## cubic As4O6
r2SCAN+rVV10 results
lattice energy: 132.9 kJ mol⁻¹

## SnI4 (space group P2_1/c)
r2SCAN+rVV10 results
lattice energy: 84.1 kJ mol⁻¹

## C2Te2F6 (space group P2_1/c)
r2SCAN+rVV10 results
lattice energy: 76.3 kJ mol⁻¹